Computed values

Compound  Symmetry  System  Functional  Remark  Result
orthorhombic ordered Cd0.8Zn0.2S0.6Se0.4  Imm2, No. 44  (100) surface plane, 6.2 Å thick  optB86b-vdW  -  E_vac − E_VBM 5.94 eV
BiSbTe3  -  silicon substitutional on bismuth in a sheet, x_Si = 25%  GGA-PBEsol  doubtful: the moment doesn't fit the electron count, so bands are partly filled on this k-mesh  total spin magnetic moment of the cell 0.761 μB; largest single-site spin moment (m_max) 0.095 μB
orthorhombic TaScGe4  F222, No. 22  (110) surface plane, 6.7 Å thick  SevenNet-l3i5 (machine-learned potential)  -  surface energy 1.11 J m-2
titanium disilicide  -  thin (010)-oriented layer, thickness t ≈ 8 Å  GGA-PBE  -  electronic density of states near the Fermi level (within about 0.2 eV) 0.527 states/eV per atom
tetragonal SnNi2LaSi  I4mm, No. 107  -  r2SCAN+rVV10  -  electronic density of states near the Fermi level (within about 0.4 eV) 0.698 states/eV per atom
orthorhombic ordered Hf0.5Ti0.5GeSi  F222, No. 22  (110) surface plane, 8.7 Å thick  GGA-PBE  -  E_vac − EF 3.99 eV
rhombohedral ordered Cd0.75Zn0.25S0.5Se0.5  R3m, No. 160  neutral sulfur vacancy (next to 3 Cd and 1 Zn), 32 atoms per supercell  revPBE  -  calculated largest spacing between adjacent energy levels near the Fermi level 1.137 eV; calculated gap between the highest occupied and lowest unoccupied levels 1.137 eV
TiWAl2Sn2  Cc  -  PBEsol+SOC  doubtful: it includes the strain energy of another functional's geometry  enthalpy of mixing ΔH_mix from the Fdd2 end members TiWSn4 and TiWAl4 22.34 meV/atom
tetragonal ordered Ba0.1Sr0.1Ca0.8  P4/m, No. 83  neutral hydrogen interstitial, pure-element reservoirs, 30-atom supercell  r²SCAN  doubtful: it includes the strain energy of another functional's geometry  E_f -0.74 eV
SnSi4C5  P3m1  neutral Si interstitial, 30-atom cell, from the pure elements  PET-OMat-S (machine-learned potential)  -  E_f 5.44 eV
hexagonal ordered Mg0.5Zn0.5O  P-6m2, No. 187  (11-20) surface plane, 8.8 Å thick  GGA-PBE  -  surface energy 1.05 J m-2
trigonal ordered InSe0.75S0.25  P3m1, No. 156  bismuth substitutional on selenium (site 2 of 3), x_Bi = 16.7%  PBE+D3(BJ)  -  lattice parameter along the a axis 3.963 angstrom; unit-cell parameter c 16.99 angstrom; average distance from the impurity site to the 3 nearest atoms 2.995 angstrom; volume change per atom 1.584 %
rhombohedral Si5C3Ge2  R3m, No. 160  -  revPBE  -  electronic density of states near the Fermi level (within about 0.4 eV) 0.179 states/eV per atom
Pb5S3SeTe  R3m  Al substituting for Pb (site 1 of 5), 1 in 20  r²SCAN  doubtful: it includes the strain energy of another functional's geometry  energy of substitution 0.25 eV
ordered NbS0.5TeSe0.5  -  isolated sheet  GGA-PBEsol  -  alloy formation energy referenced to the corresponding Nb2SSe3 and Nb2STe3 sheets -11.12 meV/atom
tetragonal ordered BaHf0.5Zr0.5O3  P4/mmm, No. 123  -  GGA-PBEsol  -  polycrystalline shear modulus in the Voigt-Reuss-Hill approximation 104.0 GPa; Young's modulus E in the Hill approximation 258.7 GPa; elastic constant C11 301.8 GPa; elastic constant C12 117.9 GPa; elastic constant C13 84.45 GPa; elastic constant C33 335.4 GPa
rhombohedral Ti2CN  R-3m, No. 166  neutral titanium vacancy (next to 3 C and 3 N), pure-element reservoirs, 32-atom supercell  RPBE  doubtful: it includes the strain energy of another functional's geometry  E_f 5.41 eV
CuZn2As2O8  P-1  (001) surface, 6.3 Å film  PBE+D3(BJ)  -  largest single-site spin moment (m_max) 0.694 μB
CaCu5-type lanthanum pentanickel  -  -  GGA-PBE  -  net magnetic moment μ 0.25 μB per atom
orthorhombic NiCo3Si8  Pmmm, No. 47  copper substitutional on cobalt (site 1 of 2), 1 out of 6  SevenNet-l3i5 (machine-learned potential)  -  energy of substitution 2.38 eV
hexagonal ZrSiC2  P63mc, No. 186  (10-10) surface plane, 5.7 Å thick  GGA-PBEsol  -  avg. NN distance rNN 1.902 angstrom; slab thickness d between the centres of the outermost atoms 5.291 angstrom; shortest interatomic distance 1.801 angstrom
α-quartz GeO2  P3221  (0001) surface, 5.8 Å film  GGA-PBE  -  surface energy 1.53 J m-2
monoclinic ordered MgGe0.5Si0.5N2  Pc, No. 7  -  GGA-PBE  -  electron band mass 0.30 m_e
trigonal ordered Sn0.25Si0.75C  P3m1, No. 156  (11-20) surface plane, 8.0 Å thick  r²SCAN  -  calculated Eg 0.72 eV
orthorhombic CuSeS  Pca21, No. 29  (100) surface plane, 6.0 Å thick  GGA-PBE  -  E_vac − EF 5.29 eV
trigonal AlIn2P3  P-3m1, No. 164  neutral phosphorus vacancy (next to 3 Al and 3 In), pure-element reservoirs, 24-atom supercell  vdW-DF-cx  doubtful: it includes the strain energy of another functional's geometry  E_f 0.61 eV
trigonal MoNbSe3Te  P3m1, No. 156  arsenic substitutional on selenium (site 1 of 3), 1 out of 12  LAK  doubtful: the cells may differ in a second way, such as a distortion that only some of them made, so their differences needn't come from the stated change  electronic density of states near the Fermi level (within about 0.4 eV) 0.469 states/eV per atom
wurtzite magnesium oxide  -  nitrogen substitutional on oxygen, x_N = 2.78%  GGA-PBE  -  total spin magnetic moment of the cell 1 μB; largest single-site spin moment (m_max) 0.575 μB
hexagonal zinc selenide  -  neutral zinc vacancy, 36 atoms per supercell  PBE+D3  doubtful  total spin magnetic moment of the cell 0.465 μB; largest single-site spin moment (m_max) 0.086 μB
B2 CoFe  Pm-3m  neutral B interstitial, 32-atom cell, Co-rich  PET-OMat-S (machine-learned potential)  -  E_f 1.13 eV
trigonal AlInScN3  P3m1, No. 156  neutral aluminum vacancy, pure-element reservoirs, 24-atom supercell  revPBE  doubtful: it includes the strain energy of another functional's geometry  E_f 6.86 eV
tetragonal In2AuNi3  I4mm, No. 107  (100) surface plane, 3.9 Å thick  r²SCAN  doubtful: it includes the strain energy of another functional's geometry  surface energy 1.20 J m-2